Calculated properties

Q: What does r2SCAN-D4//ωB97X-D3(BJ) give for the fragmentation of gaseous Si(SiCl₃)Cl₂ into SiCl₂ and SiCl₃⁻ upon electron capture (remark: not checked against measurements)?
A: The 0 K thermochemical limit for the reaction is -1.03 eV.

Q: What does a mean-field microkinetic model on optB88-vdW//rev-vdW-DF2 (worse than guessing on published processes) give for thermal ALD of Ru on Ru(0001) from RuF5, then H2 (doses: 10 Pa for 2 s then 100 Pa for 10 s, with 5 s purges) (remark: this model missed its lab check; self-limited growth)?
A: The net growth per cycle of ruthenium at a deposition temperature of 100 °C is 1.2 atoms/nm² and the net growth per cycle of ruthenium at a deposition temperature of 400 °C is 0.74 atoms/nm².

Q: What does HSE06 on r2SCAN geometries give for an O atom (bonded to 1 In, 1 Ga and 1 Zn; to 2 In and 1 Ga without the defect; 2.34 Å from the defect) at an O vacancy (charge +2; the missing O was bonded to 2 Ga and 2 Zn; nearest metals Zn at 1.8 Å, Zn at 2.5 Å, Ga at 2.5 Å, Ga at 2.6 Å and Zn at 3.5 Å) in low-density a-InGaZnO₄ (ρ = 5.24 g/cm³) (remark: such values missed their lab check; a learned potential made the glass; includes a lasting rearrangement of the glass)?
A: The ¹⁷O C_Q is 6.01 MHz.

Task: estimate the HSE06 on r2SCAN geometries result for an O atom (bonded to 1 In, 1 Ga and 2 Zn; 2.70 Å from the defect) at interstitial H (charge -1; as a hydroxyl; nearest metals Ga at 2.3 Å, Ga at 2.4 Å, Zn at 2.6 Å, Zn at 2.6 Å and Zn at 2.6 Å) in amorphous In-Ga-Zn-O (In:Ga:Zn = 2:1:1) (remark: such values missed their lab check; a learned potential made the glass; it may ionize in a larger cell; metals trap two of the electrons, and in HSE06 such forms are almost never as stable as charge +1; the sign means little, as η is near 1).
Answer: ¹⁷O C_Q 4.01 MHz

Task: estimate the transition-state theory on r2SCAN-D4//PBE0-D3(BJ) result for the gas-phase reaction Si(NMe2)4 + H2O → Si(NMe2)3(OH) + HNMe2 (remark: not checked against measurements; the barrier from the reactants' complex may be much higher).
Answer: common logarithm of the pseudo-unimolecular rate constant in s⁻¹ at 200 °C with the co-reactant at 100 Pa -8.2, common logarithm of the pseudo-unimolecular rate constant in s⁻¹ at 300 °C with the co-reactant at 100 Pa -6.4 and common logarithm of the pseudo-unimolecular rate constant in s⁻¹ at 400 °C with the co-reactant at 100 Pa -5.1

Q: What does HSE06 on r2SCAN geometries give for an O atom (bonded to 2 In and 1 Zn at 1.91 to 2.11 Å) in amorphous In-Ga-Zn-O (In:Ga:Zn = 3:1:2) (quenched structure 5, no defects) (remark: such values missed their lab check; a learned potential made the glass)?
A: The ¹⁷O C_Q is 5.81 MHz.

Task: estimate the DD-PBE0 on r2SCAN geometries result for ruthenium interstitial in amorphous Ta₂O₅ (q = 0, average of the lowest-energy sites of the cells) (remark: not checked against measurements; a learned potential made the glass).
Answer: formation energy with μ_Ru set to the energy of an isolated Ru atom -2.97 eV

Task: estimate the DFT-PBEsol result for vacancy-mediated S diffusion on the O sublattice in ferroelectric orthorhombic hafnium(IV) oxide (path: the lowest for long-range travel along one line, charge +2) (remark: not checked against measurements).
Answer: activation barrier for hopping 1.59 eV

Task: estimate the PBEsol (partly with r2SCAN force constants) + T-matrix and Boltzmann transport result for a Zr_C center in β-carborundum (neutral, off-site Zr, vacancy–interstitial-like, defect concentration 1×10²⁰ cm⁻³) (remark: the same calculation in r2SCAN missed its lab check; from a small supercell, whose images affect the defect strongly).
Answer: average phonon-defect relaxation rate 1/τ at 2 THz, mass mismatch only 0.75 ns⁻¹, average phonon-defect relaxation rate 1/τ at 3 THz, mass mismatch only 5.6 ns⁻¹, average phonon-defect relaxation rate 1/τ at 4 THz, mass mismatch only 35 ns⁻¹, average phonon-defect relaxation rate 1/τ at 6 THz, mass mismatch only 290 ns⁻¹, average phonon-defect relaxation rate 1/τ at 8 THz, mass mismatch only 84 ns⁻¹ and average phonon-defect relaxation rate 1/τ at 12 THz, mass mismatch only 77 ns⁻¹

Q: What does binary-encounter-Bethe (BEB) theory on Hartree-Fock orbitals with an ωB97M-V threshold give for gaseous Ru(allyl)Cl(CO)3 (name: (allyl)tricarbonylchlororuthenium) (remark: not checked against measurements; Hartree-Fock's electronic state may differ from DFT's)?
A: The total electron-impact ionization cross section at the peak is 22.1 Å² and the energy of the electron-impact ionisation cross-section maximum is 84 eV.

Q: What does r2SCAN+rVV10//rev-vdW-DF2 give for the reaction MoOI* → MoO* + I* on Mo/Si-terminated tetragonal MoSi2(110) (remark: this method puts whole depositions too far uphill)?
A: The reaction energy E_rxn, non-interacting separate adsorbates is 1.31 eV.

Q: What does DFT-HSE06 give for Hf₀.₅Zr₀.₅O₂:Eu (Pca2₁, 18.8% cation-site substitution, 4.69% of O sites vacant for charge balance) (0 GPa, Hf₁₃Zr₁₃Eu₆O₆₁ quasirandom supercell, single configuration, single domain, 1-axis on the long axis, 3-axis on the polarization vector as defined from cubic fluorite) (remark: not checked against measurements; the polar phase is strongly distorted; a more distorted form of the stress-free polar phase is lower)?
A: The piezo coefficient d33 is -0.9 pm/V, the piezo coefficient d31 is 0.3 pm/V, the piezo coefficient d32 is -1.1 pm/V, the piezo coefficient d15 is -0.4 pm/V, the piezo coefficient d24 is 9.2 pm/V and the clamped-film piezoelectric coefficient d33,f along c is -1.18 pm/V.

Task: estimate the DFT-PBEsol result for the band of the bend of GeH bonded to Ge and two Si (2 modes per cell) at the reacting site after the step SiH2Cl2(g) → SiHCl2* + H* (at two bonded surface atoms (bare Ge and bare Ge)) on otherwise H-covered Si(110) (1.3 nm² cell) (remark: not checked against measurements; the product may have lower forms; rough, from few k-points).
Answer: integrated IR absorption intensity per cell, summed over both in-plane polarisations 570 km/mol

Task: estimate the LAK on r2SCAN geometries result for the nearest metal to an H on metal at an O vacancy holding one H (charge -1; with two electrons trapped on metals) in Ga₂O₃ in the amorphous phase (remark: such values missed their lab check; a learned potential made the glass; some sites include a lasting rearrangement of the glass; most sites are probably less stable than at charge +1).
Answer: ⁷¹Ga nuclear quadrupole coupling constant C_Q (mean absolute value, 10 sites with Ga in that position) 24.3 MHz, lower end of the range of unsigned ⁷¹Ga quadrupole couplings C_Q at 10 such gallium sites 15.1 MHz, highest gallium-71 quadrupolar coupling magnitude C_Q across 10 sites where the atom is gallium 39.7 MHz, std. dev. (1σ) of abs(C_Q) for ⁷¹Ga over 10 sites where the atom is Ga 9.2 MHz, size of the quadrupole coupling C_Q of ⁷¹Ga (mean over the 3 sites where it's bonded to 3 O and 1 H) 19.8 MHz and size of the quadrupole coupling C_Q of ⁷¹Ga (mean over the 7 sites where it's bonded to 4 O and 1 H) 26.2 MHz

Task: estimate the DFT-HSE06 result for Si-substitutional N in freestanding ML WSi₂N₄ (remark: such sites, shapes and spins missed their lab check).
Answer: spin magnetic moment per supercell, charge state 0 1 μB, spin magnetic moment per supercell, charge state -1 0.0 μB and spin magnetic moment per supercell, charge state -2 1 μB

Task: estimate the optB88-vdW//rev-vdW-DF2 result for the dissociation of adsorbed CH₃Cl into adsorbed CH₃ and Cl on the N/Ti-terminated TiN(100) surface (remark: the same calculation in rev-vdW-DF2 missed its lab check; a structure isn't fully relaxed).
Answer: activation barrier relative to the adsorbed reactant 0.33 eV and energy of the activated complex relative to the reactant in the gas phase -0.20 eV